DFT results

We ran DFT-r2SCAN on ZrPt3Al2 in P63/mmc and found that its volume per atom is 16.1 Å^3/atom.